First-principles data

Task: estimate the PBEsol result for Zn substituting for Al in LaCo4Al (space group P-6m2) (1 in 6).
Answer: substitution energy 0.56 eV